According to r2SCAN, Cu3Au-type PtCu3 (+1.2% axial strain in the [001] direction) has a density of states within about 0.2 eV of the Fermi energy of 0.407 states/eV per atom, a Fermi-surface average of v_F of 5.612 10⁵ m/s, a directionally averaged bare plasma frequency of 6.798 eV, a Drude plasma frequency for light polarized in the basal plane of 6.825 eV, a ħω_p,c of 6.742 eV and a bulk resistivity × MFP, directional mean of 8.818 10⁻¹⁶ Ω m².
According to PBE, CuIr (P4/mmm, No. 123) has a density of states within about 0.4 eV of the Fermi energy of 1.398 states/eV per atom and an enthalpy of mixing ΔH_mix with respect to pure Fm-3m iridium and Fm-3m copper of 271.8 meV atom⁻¹.
At the LDA level, GaBP2 (P-4m2) shows a calculated electronic band gap of 0.21 eV.
According to r2SCAN, ordered GaP0.5Sb0.5 (P-4m2, No. 115) (lattice parameters set to Ga2PAs values) has a calculated electronic band gap of 0.62 eV.